Computed values

1. Sr2SbBr, film, in (001) orientation,, roughly 10 Å in thickness, a {100} face of the cubic parent, outermost antimony substituted with phosphorus: GW (G0W0@r2SCAN) computed smallest valence-to-conduction band gap at the same k-point 2.526 eV
2. BiSbP2S2 in P1: rVV10 computed band-gap energy 0.58 eV